Simulation summary

Formula & System & Method & Product-state length of the new Br-Al bond [angstrom] \\
\hline
alpha-AlF$_{3}$ (01$\bar{1}$2), 6-fold coordinated site & ligand transfer F* + BBr3 → Br* + BFBr2, which hands Br to a top Al atom (originally bonded to 6 F), in-plane supercell area: 1.92 nm2 & r2SCAN+rVV10 & 2.31 \\